Task: estimate the r²SCAN+rVV10 result for Al+Nb co-substituted HfO2 with the tetragonal P42/nmc structure (cation-site fractions: 6.25% Al, 6.25% Nb) (clamped to the polar phase's (001) plane at +2% biaxial strain, in its own lowest orientation, one quasi-random Hf28Al2Nb2O64 cell) (remark: the tetragonal cell is distorted, and is tetragonal only on average).
Answer: mean Bader charge of Al 2.59 e, mean Bader charge of Hf 2.73 e, mean Bader charge of Nb 2.86 e and mean Bader charge of O -1.36 e

Q: What does r²SCAN+rVV10 give for In-doped layered hexagonal AlN (33.3% of cation sites, layers held flat) (stress-free, one quasi-random Al32In16N48 cell)?
A: The mean Bader charge of Al is 2.51 e, the mean Bader charge of In is 1.63 e and the mean Bader charge of N is -2.22 e.

Q: What does r²SCAN+rVV10 give for AlN (wurtzite), Zn content 8.33% and V content 4.17% of cation sites (stress-free, one quasi-random Al42Zn4V2N48 cell)?
A: The mean Bader charge of Al is 2.50 e, the mean Bader charge of Zn is 1.10 e, the mean Bader charge of V is 2.00 e and the mean Bader charge of N is -2.36 e.

Q: What does r²SCAN+rVV10 give for AlN (wurtzite), Mg content 16.7% and Sn content 16.7% of cation sites (stress-free, one quasi-random Al32Mg8Sn8N48 cell)?
A: The mean Bader charge of Al is 2.49 e, the mean Bader charge of Mg is 1.69 e, the mean Bader charge of Sn is 2.02 e and the mean Bader charge of N is -2.28 e.

Task: estimate the r²SCAN+rVV10 result for HfO2 with the monoclinic P21/c structure and dual cation substitution by Al (6.25%) and Ta (6.25%) (clamped to the polar phase's (001) plane at -2% biaxial strain, in its own lowest orientation, one quasi-random Hf28Al2Ta2O64 cell).
Answer: mean Bader charge of Al 2.60 e, mean Bader charge of Hf 2.71 e, mean Bader charge of Ta 3.04 e and mean Bader charge of O -1.36 e

Q: What does r²SCAN+rVV10 give for Al0.83Sc0.17N (wurtzite), Lu content 16.7% of cation sites (stress-free, one quasi-random Al32Sc8Lu8N48 cell)?
A: The mean Bader charge of Al is 2.49 e, the mean Bader charge of Lu is 1.92 e, the mean Bader charge of Sc is 1.89 e and the mean Bader charge of N is -2.29 e.

Task: estimate the r²SCAN+rVV10 result for wurtzite Al0.75Sc0.25N with O on 6.25% of the anion sites and compensating vacancies on 2.08% of the cation sites ((0001) film at -1% biaxial strain, one quasi-random Al35Sc12N45O3 cell).
Answer: mean Bader charge of Al 2.50 e, mean Bader charge of Sc 1.90 e, mean Bader charge of N -2.34 e and mean Bader charge of O -1.59 e

Task: estimate the r²SCAN+rVV10 result for Pbcn-phase HfO2 with Al substituting 6.25% of the cations, compensated by O vacancies at 1.56% of O sites (clamped to the polar phase's (001) plane at -1% biaxial strain, in its own lowest orientation, one quasi-random Hf30Al2O63 cell).
Answer: mean Bader charge of Al 2.60 e, mean Bader charge of Hf 2.73 e and mean Bader charge of O -1.39 e

Task: estimate the r²SCAN+rVV10 result for Y-doped layered hexagonal Al0.83Sc0.17N (2.08% of cation sites, layers held flat) (stress-free, one quasi-random Al39Sc8YN48 cell).
Answer: mean Bader charge of Al 2.52 e, mean Bader charge of Y 1.95 e, mean Bader charge of Sc 1.88 e and mean Bader charge of N -2.40 e

Task: estimate the r²SCAN+rVV10 result for polar orthorhombic HfO2 (space group Pca2_1) with 3.12% of the cations replaced by Al and 1.56% of the anions replaced by F (stress-free, one quasi-random Hf31AlO63F cell).
Answer: mean Bader charge of Al 2.61 e, mean Bader charge of Hf 2.73 e, mean Bader charge of O -1.37 e and mean Bader charge of F -0.87 e

Q: What does r²SCAN+rVV10 give for zinc blende AlN with Mg on 16.7% of the cation sites and V on 8.33% of the cation sites (stress-free, one quasi-random Al36Mg8V4N48 cell)?
A: The mean Bader charge of Al is 2.49 e, the mean Bader charge of V is 1.99 e, the mean Bader charge of Mg is 1.69 e and the mean Bader charge of N is -2.31 e.

Task: estimate the r²SCAN+rVV10 result for antipolar Pbca HfO2 co-doped with 6.25% Al and 3.12% Ce on the cation sublattice and charge-compensated by 1.56% vacancies on the O sublattice (stress-free, one quasi-random Hf29Al2CeO63 cell).
Answer: mean Bader charge of Al 2.60 e, mean Bader charge of Hf 2.72 e, mean Bader charge of Ce 2.39 e and mean Bader charge of O -1.37 e